Calculated properties

1. ClF₈P (C2/c): the Bethe-Salpeter equation for an X-ray absorption spectrum (on r2SCAN's bands) BSE absorption cross-section at the first Cl K-edge peak 1.11 Mb